Calculated properties

PBEsol predicts that interstitial H at the Σ3 (111)[1-10] symmetric tilt grain boundary in CsCl-type RhAl (one solute atom per 0.61 nm²) (remark: not checked against measurements) has a ΔE_seg for the preferred segregation site, vs an interstitial site in bulk RhAl (<0 = bound) of -0.96 eV.